Computed values

We ran N12 on Ag5Au3 (P2/m) and found that its E_form is -0.04 eV/atom.
When Ti3In (P4/mmm) is calculated with HSE06, the E_form is -0.10 eV/atom.
We ran r²SCAN on Cu₂CdPbS₃Te (Cm) and found that its E_form is -0.37 eV/atom.
When Al₄N₂PAs (Pmm2) is calculated with HSE06+D3(BJ) (remark: doubtful: it includes the strain energy of another functional's geometry), the E_form is -0.27 eV/atom.
When CuNbO₃ (R3̄) is calculated with MS2 (remark: doubtful: it includes the strain energy of another functional's geometry), the E_form is -1.86 eV/atom.
We ran SCAN on HgSnSeTe (Amm2) (remark: doubtful: it includes the strain energy of another functional's geometry) and found that its E_form is -0.10 eV/atom.
We ran PBEsol on CuAuBiSn₂ (P3m1) and found that its E_form is -0.01 eV/atom.
When Co₅AgAl₆ (Cmmm) is calculated with PBEsol, the E_form is -0.48 eV/atom.